## titanium disulfide, Ta-for-Ti substitution in a sheet, 11.1% Ta
GGA-PBEsol results
work function: 5.6 eV

## Au4Ag5In, (100) film, about 7 Å thick (on the ordered crystal's own axes), with Cu for the outermost Ag
vdW-DF-C09 results
work function: 4.6 eV

## CaY3Zr2N6 in C2/m, (100) surface, 21.3 Å film
MS-PBEl results
work function: 2.3 eV

## Co2PdNi in P-6m2, (11-20) surface, 3.8 Å film
r²SCAN results
work function: 4.6 eV

## LaIr2PdAl4 in R-3m, (10-10) surface, 3.7 Å film
HISS results
work function: 3.7 eV

## intermetallic Ti2Pd2Ag(100) in P4/mbm, 14.8 Å film
r2SCAN+D3(BJ)-ATM results
work function: 3.9 eV

## intermetallic SrAu3Sn2(001) in C2/m, 13.2 Å film
DFT-LDA results
work function: 3.4 eV

## intermetallic Pd4AgSn, (100)-oriented slab, about 8 Å thick (on the ordered crystal's own axes), with Cu for the outermost Pd
r²SCAN results
work function: 4.3 eV

## YPdAs (yttrium palladium arsenide) in Pnma, (100) slab, 3.5 Å film
GGA-PBEsol results
work function: 2.5 eV

## Ac2SiBr2, neutral missing Br atom in a sheet, 35-atom cell
r²SCAN results
remark: doubtful
work function: 4.0 eV

## Ti3Te, (111) film, about 7 Å thick
MS1 results
work function: 3.8 eV

## intermetallic ZrAgAl(11-20) in P63/mmc, 9.1 Å film
MS0 results
work function: 4.3 eV